Calculated properties

ωB97M-V/SMD//B3LYP-D4 predicts that OH⁻ attack on an In(OH)2(H2O)-AsH2 cluster representing InAs with In–As bond rupture in aqueous medium (no added explicit waters, c(etchant) = 1 mol dm⁻³, via hydrolysis) (remark: this method missed its lab check; includes the metal's uptake of water; the metal may hold too few waters; with so few waters the separated reactants lie too high, so the etchant seems too reactive) has a free energy of the pre-reaction complex with respect to the isolated reactants at 25 °C of -73.6 kJ mol⁻¹, a free energy of TS1 (forming In-O, breaking In-As) relative to isolated reactants at 25 °C of 31.1 kJ mol⁻¹, a Gibbs energy of the intermediate relative to the separated reactants, with the bond broken and no new group other than water on the metal, 25 °C of 29.0 kJ mol⁻¹, a relative Gibbs energy of TS2 (hydrogen transfer, 25 °C, separated reactants as zero) of 31.0 kJ mol⁻¹ and a Gibbs free energy of the product complex relative to the separated reactants at 25 °C of -31.3 kJ mol⁻¹.